DFT results

[r2SCAN+rVV10 with HSE06 band edges] film of thallium (0001) on magnesium fluoride (110): electron barrier = 2.08 eV